compound & space group & case & method & remark & calculated energy gap [eV] \\
\hline
SrSiAsP & I2$_1$2$_1$2$_1$, orthorhombic & - & LDA & - & 0.92 \\
Zr$_3$S$_2$Se$_4$ & R3, rhombohedral & at 1 GPa & rVV10 & - & 0.33 \\
caesium niobate & P4mm, tetragonal & - & sX-LDA & - & 2.91 \\
ZnMg$_2$BN$_3$ & P6$_3$/mmc, hexagonal & - & GGA-PBEsol & - & 0.88 \\
ordered Ba$_2$Si$_{0.5}$Ge$_{0.5}$S$_2$Se$_2$ & Pm, monoclinic & - & HSE & - & 3.17 \\
BaGe2O5 & P-1 & - & vdW-DF3-opt2 & - & 2.24 \\
MnC2N2SeS & Cm, monoclinic & - & HSE & not the ground state & 2.89 \\
PtLiCsF$_6$ & P312, trigonal & - & DD-RSH-CAM & - & 9.70 \\
ordered In$_{0.5}$Ga$_{1.5}$NAs & R3m, rhombohedral & - & HSE & - & 0.00 \\
Rb4Au4Se2TeS & Imm2 & at 4 GPa & HSE & - & 2.49 \\
In$_2$Cd$_2$Zn$_3$S$_8$ & F222, orthorhombic & (001) biaxial strain, ε = -1.2% & HSE & - & 2.33 \\
RbAgO2 & Pmmm & on the lattice of KAgO2 & r2SCAN0 & - & 3.44 \\